{"formula": "monoclinic HfO2", "case": "point defect C_O, charge +1, spin 1/2, on the O site with 3 Hf at a mean 2.08 Å, about C1 symmetry, nucleus: C with 1 O at 1.46 Å and 2 Hf at 2.14 to 2.20 Å, part of the defect and with the most spin", "xc": "HSE", "principal ¹³C hyperfine value (smallest in size) [MHz]": 21.3, "principal ¹³C hyperfine value (middle in size) [MHz]": 27.7, "principal ¹³C hyperfine value (largest in size) [MHz]": 218, "core-polarization part of the isotropic ¹³C hyperfine coupling [MHz]": -73.1}
{"formula": "diamond cubic Si", "sg": "Fd-3m", "case": "interstitial Mo, neutral, 1e20 defects/cm³", "xc": "r2SCAN + T-matrix and Boltzmann transport", "remark": "this method missed its lab check", "reduction of the lattice thermal conductivity at 300 K [%]": 58, "added thermal resistivity at 300 K [m K/kW]": 8.5}
{"formula": "bixbyite In2O3", "sg": "Ia-3, No. 206", "case": "point defect Zn_In, charge +1, spin 1, on the In site with 6 O at a mean 2.19 Å, about C2 symmetry, nucleus: In with 6 O at 2.13 to 2.29 Å, 4.79 Å from the atom with the most spin, mean of 2 alike", "xc": "HSE", "remark": "a lower, rearranged state exists; the isotropic part lacks core polarization", "principal ¹¹⁵In hyperfine value (smallest in size) [MHz]": -22.7, "principal ¹¹⁵In hyperfine value (middle in size) [MHz]": -24.8, "principal ¹¹⁵In hyperfine value (largest in size) [MHz]": -25.0}
{"formula": "InGaZnO4 quenched into the amorphous state at 3 K ps⁻¹", "case": "In atom (bonded to 5 O; 3.63 Å from the defect) at an O vacancy holding one H (charge -1; as H on metal; the missing O was bonded to 1 In and 2 Ga; nearest metals Ga at 1.6 Å, In at 1.6 Å, Ga at 2.2 Å, In at 3.1 Å and Ga at 3.6 Å)", "xc": "LAK on r2SCAN geometries", "remark": "such values missed their lab check, which had only other elements; a learned potential made the glass; metals trap two of the electrons, and in HSE06 such forms are almost never as stable as charge +1; the sign means little, as η is near 1", "quadrupole coupling C_Q of ¹¹⁵In [MHz]": -250}